Computed values

Formula; System; Functional; Remark; Core-level Co 2p3/2 binding energy (from the Fermi level, calibrated to one measured line) [eV]
bare Co(0001); "surface Co atom (bonded to 9 Co, and to O of the adsorbate; 0.1 Å above the adsorbate-free surface's top heavy atom) beside intact adsorbed H2O2, coverage 1.19 per nm²"; PBEsol ΔSCF on r2SCAN+rVV10 geometries; "its calibration, in a metal, may not carry over; at best metastable, as a reacted form is lower; about the mean of a spin-split line"; 778.24
clean (110) surface of RuAl; Co atom (bonded to 4 C and Co, and to 2 Al of the surface) of intact adsorbed dicobalt hexacarbonyl tert-butylacetylene, 1.00 nm⁻² coverage; r2SCAN ΔSCF on r2SCAN+rVV10 geometries; "its lab check passed, but had no case like this; partly dissociated, with a bond stretched by over 18%; its calibration, in a metal, may not carry over; at best metastable, as a reacted form is lower; less sure for a transition metal in a compound"; 778.84